| Crystal | Symmetry | Case | Functional | Undoped Seebeck coefficient at room temperature on which both scattering models agree [μV K⁻¹] |
|---|---|---|---|---|
| tetragonal Ca2 Ge1 La1 N1 | P4/mbm | temperature: 300, bands: hse06 | derived from Boltzmann transport at a constant relaxation time (r²SCAN's bands fitted to HSE06's, with spin-orbit coupling), and from Boltzmann transport with scattering in proportion to the density of states (r²SCAN's bands fitted to HSE06's, with spin-orbit coupling) | 0.0 |